Computed values

- ordered Ge0.5Si0.5O2 [No. 17]: DFT (r2SCAN) E_form -2.40 eV/atom